With HSE, we obtain for hole-type charge carriers in Dy$_2$CdGe$_2$ [P4/mbm] a peak thermoelectric power factor per relaxation time at 300 K of 0.0057 ×10¹⁰ W/(m K² s), a peak thermoelectric power factor per relaxation time at 600 K of 0.079 ×10¹⁰ W/(m K² s) and a peak thermoelectric power factor per relaxation time at 900 K of 0.73 ×10¹⁰ W/(m K² s).

With r2SCAN and r2SCAN+rVV10, we obtain for Cd$_4$TeSe$_2$S [I-42m] an ordinary index of refraction n$_o$ (E ⊥ c) of 2.560 and a n$_c$ of 2.572.

With r²SCAN, we obtain for HfNb(PO4)3 [R3c] (remark: signs depend on the cell's orientation) a Pockels tensor component r$_{33}$ (electronic part) of 1.21 pm/V, a Pockels tensor component r$_{22}$ (electronic part) of -0.64 pm/V, a Pockels tensor component r$_{13}$ (electronic part) of -0.42 pm/V and a Pockels tensor component r$_{51}$ (electronic part) of -0.43 pm/V.

With r²SCAN, we obtain for Tl$_4$CdV$_5$O$_{15}$Cl [P4] a maximum polar-mode LO frequency ω$_{LO}$ of 1055 cm^-1.

With r²SCAN, we obtain for MgZn$_2$As$_2$ [P-3m1] an effective LO phonon energy ħω_LO of 30 meV.

Calculations on Cu$_2$HgSiS$_4$ [I-42m] with r²SCAN yield an a-axis CTE at 300 K of 10.9 ppm/°C, a thermal expansion coefficient along the b axis at 300 K of 10.9 ppm/°C and a linear thermal expansion coefficient along the c axis at 300 K of 8.7 ppm/°C.

Calculations on CrBe$_2$ [P6$_3$/mmc] with r²SCAN yield a one-dimensional r.m.s. amplitude of vibration of chromium atoms at 0 K of 0.038 Å and a one-dimensional r.m.s. amplitude of vibration of beryllium atoms at 0 K of 0.060 Å.

With r²SCAN, we obtain for BaSrSn [Pnma] (temperature: 600 K) an ω at 50% κ$_{ph}$ accumulation of 31 cm^-1 and an ω at 90% κ$_{ph}$ accumulation of 79 cm^-1.